AlBN2 (R3m), +0.5% biaxial strain in the (0001) plane by GGA-PBEsol → calculated band gap E_g 3.07 eV